According to HSE06, the (11-20) facet of Mo2CoNi2Si4 (space group P-3m1) (3.8 Å slab) has a workfunction of 4.71 eV.
According to r2SCAN, the (1 0 0) facet of YTiGe (space group I4/mmm) (6.0 Å slab) has a workfunction of 3.67 eV.
At the optB88-vdW level, the (1 1 0) facet of MgSc5Ir4 (space group P4/mmm) (4.4 Å slab) shows a workfunction of 3.82 eV.
According to HSE06, the (11-20) surface of SrCa3Cu4 (space group P3m1) (4.2 Å film) has a workfunction of 2.94 eV.
At the BEEF-vdW level, the (1 1 0) facet of ScHfIrCo (space group F-43m) (9.0 Å slab) shows a workfunction of 4.27 eV.
At the r2SCAN level, the (1 0 0) facet of PtTe5 (space group P2/m) (15.3 Å slab) shows a workfunction of 4.97 eV.
At the r2SCAN level, the (0 0 1) facet of HfCoGe (space group Pnma) (7.1 Å slab) shows a workfunction of 3.82 eV.
At the r2SCAN+D3(BJ) level, the (1 1 0) facet of Ba2LaRhO6 (space group Fm-3m) (12.0 Å slab) shows a workfunction of 3.87 eV.
According to HISS, the (0001) surface of Ta5Mo2 (space group R-3m) (13.0 Å film) has a workfunction of 3.59 eV.
At the HSE06 level, a (010)-oriented film of PtCoGe (thickness ≈ 9 Å, indices referred to the ordered cell, Ni substituted for the outermost Co) (remark: doubtful) shows a workfunction of 4.92 eV.
At the HSE06 level, the (10-10) facet of Y3Rh2NiIn3 (space group P-62m) (19.3 Å slab) shows a workfunction of 3.24 eV.
At the optB86b-vdW level, the (0001) facet of hcp calcium (19.2 Å slab) shows a workfunction of 3.17 eV. As measured, Ca (Fm-3m) has a work function of 2.9 eV (approximate).
According to AM05, a (001)-oriented film of Ti5MoMn6 (film thickness ~12 Å, {110}-oriented with respect to the parent cubic axes, Hf in place of the outermost Ti) has a workfunction of 3.83 eV.
According to SCAN+rVV10, the (11-20) surface of LaYBiTe (space group R3m) (9.0 Å film) has a workfunction of 3.31 eV.
According to HISS, a (110) film of In2Te (about 12 Å thick, with Au for the outermost In) (remark: doubtful) has a workfunction of 4.44 eV.
According to r2SCAN+SOC, the (1 1 0) facet of ZrRhZnIn (space group F-43m) (4.6 Å slab) has a workfunction of 4.30 eV.
According to PBEsol, the (11-20) facet of CoAl (cobalt aluminide) (space group P3m1) (5.3 Å slab) has a workfunction of 4.31 eV.
At the PBEsol level, the (110) surface of MnRh2Al (space group Fm-3m) (4.2 Å film) shows a workfunction of 4.81 eV.
According to r2SCAN+SOC, the (1 1 0) facet of Y4AuAl3 (space group P4/mmm) (7.6 Å slab) has a workfunction of 3.65 eV.
At the r2SCAN level, the (0 0 1) facet of BaIn2Ir4Sn4 (space group I-42m) (9.6 Å slab) shows a workfunction of 4.45 eV.
At the PBEsol+SOC level, the (110) surface of CrCoB (space group Fmmm) (3.5 Å film) (remark: doubtful) shows a workfunction of 4.25 eV.
According to r2SCAN, the (0 1 0) facet of Ir2Si (space group Pnma) (6.0 Å slab) has a workfunction of 5.12 eV.
At the HSE06 level, the (1 0 0) facet of TiTa (space group Cmmm) (9.3 Å slab) shows a workfunction of 4.89 eV.
At the HSE06 level, the (100) surface of TiNiCu2 (space group P4/nmm) (9.2 Å film) shows a workfunction of 3.98 eV.
According to rev-vdW-DF2, the (11-20) facet of Sc2BiS (space group R-3m) (3.8 Å slab) has a workfunction of 3.87 eV.
According to PBEsol, the (1 0 0) facet of PtNi2 (space group C2/m) (3.9 Å slab) has a workfunction of 4.89 eV.
According to r2SCAN+SOC, the (1 1 0) facet of SrAuAg (space group Pnma) (4.0 Å slab) has a workfunction of 3.00 eV.
According to r2SCAN, the (10-10) surface of Sc3RhAl3Si2 (space group P-62m) (11.4 Å film) has a workfunction of 3.42 eV.
According to LDA, the (101) surface of Ag2Cu7 (space group I4/mmm) (10.9 Å film) has a workfunction of 4.75 eV.
According to PBEsol, the (1 0 0) facet of La2NTe (space group P4/nmm) (9.4 Å slab) has a workfunction of 2.33 eV.
According to HSEsol, an isolated sheet of HfSbS4 has a workfunction of 5.89 eV.
According to HSE06, the (10-11) facet of CaMg6Zn6 (space group P6/mmm) (4.2 Å slab) has a workfunction of 3.60 eV.